Simulation summary

[r2SCAN+rVV10] 2,3-dimethyl-1,3-butadiene adsorbed on α-cristobalite SiO2(101) with 4.9 single silanols per nm², coverage 0.61 per nm², intact: shortest non-bonded adsorbate C to surface H distance = 2.15 Å
[r2SCAN+rVV10] NiCp2 adsorbed on amorphous Al2O3 with 7.2 OH per nm², coverage 0.90 per nm², intact (remark: one small patch, and a learned potential made the glass; the surface is metastable, as it has a lower form): shortest non-bonded adsorbate C to surface H distance = 2.47 Å, largest Δd(Ni-C) on adsorption = 0.021 Å